* Zr8C2O in C2/m, (100) surface: r2SCAN meta-GGA WF 3.47 eV
* HfSiAs in P4/nmm: r2SCAN meta-GGA mass density 8.84 g cm⁻³, signed distance to the hull of all other phases (positive above) 23 meV/atom, cohesive energy E_c 5.41 eV atom⁻¹, electronic DOS g(E_F) 0.30 per eV per atom